First-principles data

1. BaMn₂PAs (I4mm): rMS-RPBEl (remark: doubtful: it includes the strain energy of another functional's geometry) energy of formation -0.6 eV/atom